Calculated properties

r2SCAN meta-GGA gives Mn5Cr4V (space group P4/mmm) an average volume of vanadium atoms by Bader partitioning of 12.1 Å3, an average volume of chromium atoms by Bader partitioning of 13.7 Å3 and an average volume of manganese atoms by Bader partitioning of 14.6 Å3.
r2SCAN meta-GGA predicts that Au2PtY3 (space group P4/mmm) has an average volume of yttrium atoms by Bader partitioning of 15.2 Å3, an average volume of platinum atoms by Bader partitioning of 29.2 Å3 and an average volume of gold atoms by Bader partitioning of 29.8 Å3.
r2SCAN meta-GGA gives ZrMoP (space group Pnma) an average volume of zirconium atoms by Bader partitioning of 13.7 Å3, an average volume of molybdenum atoms by Bader partitioning of 16.6 Å3 and an average volume of phosphorus atoms by Bader partitioning of 17.9 Å3.
r2SCAN+rVV10 predicts that Ac2GeBr2 (space group R-3m) has an average volume of actinium atoms by Bader partitioning of 28.0 Å3, an average volume of germanium atoms by Bader partitioning of 41.0 Å3 and an average volume of bromine atoms by Bader partitioning of 42.5 Å3.
r2SCAN meta-GGA gives Na3Pd3In2 (space group P-62m) an average volume of sodium atoms by Bader partitioning of 10.4 Å3, an average volume of palladium atoms by Bader partitioning of 29.1 Å3 and an average volume of indium atoms by Bader partitioning of 19.8 Å3.
r2SCAN+rVV10 predicts that BiAg2RbCl6 (space group R3) has an average volume of rubidium atoms by Bader partitioning of 28.3 Å3, an average volume of silver atoms by Bader partitioning of 19.8 Å3, an average volume of bismuth atoms by Bader partitioning of 21.3 Å3 and an average volume of chlorine atoms by Bader partitioning of 31.0 Å3.
r2SCAN meta-GGA gives TiSnO4 (space group I41md) an average volume of titanium atoms by Bader partitioning of 6.9 Å3, an average volume of tin atoms by Bader partitioning of 9.8 Å3 and an average volume of oxygen atoms by Bader partitioning of 12.7 Å3.
r2SCAN meta-GGA gives FeNiP (space group P4/nmm) an average volume of iron atoms by Bader partitioning of 10.3 Å3, an average volume of nickel atoms by Bader partitioning of 9.6 Å3 and an average volume of phosphorus atoms by Bader partitioning of 14.3 Å3.
r2SCAN meta-GGA gives AlZnTlF6 (space group Imma) an average volume of thallium atoms by Bader partitioning of 32.3 Å3, an average volume of zinc atoms by Bader partitioning of 8.4 Å3, an average volume of aluminum atoms by Bader partitioning of 3.0 Å3 and an average volume of fluorine atoms by Bader partitioning of 13.7 Å3.
r2SCAN+U predicts that Pu(SO4)2 (space group R3) has an average volume of plutonium atoms by Bader partitioning of 16.7 Å3, an average volume of sulfur atoms by Bader partitioning of 3.6 Å3 and an average volume of oxygen atoms by Bader partitioning of 16.9 Å3.
r2SCAN meta-GGA predicts that Au3RuNb12 (space group Pmmm) has an average volume of niobium atoms by Bader partitioning of 15.9 Å3, an average volume of ruthenium atoms by Bader partitioning of 21.4 Å3 and an average volume of gold atoms by Bader partitioning of 22.8 Å3.
r2SCAN+rVV10 predicts that PdTeSe3 (space group P-1) has an average volume of palladium atoms by Bader partitioning of 17.4 Å3, an average volume of tellurium atoms by Bader partitioning of 36.0 Å3 and an average volume of selenium atoms by Bader partitioning of 26.9 Å3.
r2SCAN meta-GGA gives VNi2B4 (space group Immm) an average volume of vanadium atoms by Bader partitioning of 7.8 Å3, an average volume of nickel atoms by Bader partitioning of 9.2 Å3 and an average volume of boron atoms by Bader partitioning of 7.2 Å3.
r2SCAN meta-GGA predicts that Ti5Li3Na5O14 (space group P1) has an average volume of sodium atoms by Bader partitioning of 7.6 Å3, an average volume of lithium atoms by Bader partitioning of 3.2 Å3, an average volume of titanium atoms by Bader partitioning of 6.9 Å3 and an average volume of oxygen atoms by Bader partitioning of 14.6 Å3.
r2SCAN meta-GGA predicts that Al4CuNi3 (space group P4/mmm) has an average volume of nickel atoms by Bader partitioning of 18.0 Å3, an average volume of copper atoms by Bader partitioning of 17.3 Å3 and an average volume of aluminum atoms by Bader partitioning of 6.2 Å3.
r2SCAN meta-GGA predicts that SrPuN2 (space group P63/mmc) has an average volume of strontium atoms by Bader partitioning of 17.6 Å3, an average volume of plutonium atoms by Bader partitioning of 17.3 Å3 and an average volume of nitrogen atoms by Bader partitioning of 15.5 Å3.